{"formula": "a-InGaZnO₄ (cooling rate 270 K/ps)", "case": "O atom (bonded to 1 In and 2 Ga; to 1 In, 1 Ga and 1 Zn without the defect; 2.31 Å from the defect) at an O vacancy holding one H (charge -1; as H on metal; the missing O was bonded to 2 In and 2 Ga; nearest metals Ga at 2.1 Å, In at 2.4 Å, Ga at 2.4 Å, In at 2.8 Å and In at 3.2 Å)", "xc": "LAK on r²SCAN geometries", "remark": "such values missed their lab check; a learned potential made the glass; it may ionize in a larger cell; metals trap two of the electrons, and in HSE06 such forms are almost never as stable as charge +1; includes a lasting rearrangement of the glass", "electric quadrupole coupling constant C_Q of the O-17 nucleus [MHz]": 5.02}